Calculations on Sr$_{5}$Mn$_{5}$O$_{13}$ [P4/m, tetragonal] (ion: H, by: interstitial, directions: 3) with r²SCAN (on a learned potential's structures, which DFT didn't relax again where its forces were small, with any size correction from that potential's own relaxations) yield an E$_{m}$ (H_i, 3D) of 0.48 eV.